First-principles data

Formula  Space group  System  Theory  E_form [eV/atom]
RbYbLuF6  No. 156  -  r²SCAN  -3.9
CuMg2GaS4  No. 7  -  r²SCAN+rVV10  -1.2
La3Au3Bi4  I-43d  -  GGA-PBE  -0.8
Ba2FeH6  No. 225  -  GGA-PBE  -0.5
TaWS4  No. 6  -  r²SCAN+rVV10  -1.1
Ca2YH7  No. 71  -  GGA-PBE  -0.5
LiOsIF5  P-1  -  r²SCAN  -2.0
NiZrO3  No. 14  non-spin-polarized  GGA-PBE  -2.2
LiV2O5F  Cm  -  r²SCAN+U  -2.5
Rh5Be4Ge  No. 65  -  r²SCAN  -0.6
Zr5OsSb3  No. 193  -  r²SCAN  -0.7
Ca2PtSi  Cmcm  -  GGA-PBE  -0.8